When GaIr5Mg2B2 (space group P4/mbm, #127) is calculated with r2SCAN, the lowest plasmon is 21.84 eV and the width of hyperbolic range is 0.00 eV.